First-principles data

1. tetragonal rutile SnO$_{2}$, substitutional Co on the Sn site, charge +1, spin 1, about C2v symmetry, nucleus: O with 1 Co at 1.91 Å and 2 Sn at 2.09 to 2.11 Å, 1.91 Å from the atom with the most spin, mean of 4 alike: hybrid DFT (HSE06) (remark: the ground state is unsure) principal component of A(¹⁷O) with the smallest absolute value -0.75 MHz, intermediate-magnitude principal value of the ¹⁷O hyperfine tensor 7.43 MHz, ¹⁷O principal hyperfine coupling constant (largest in magnitude) -18.1 MHz, A$_{iso}$^core(¹⁷O) 2.03 MHz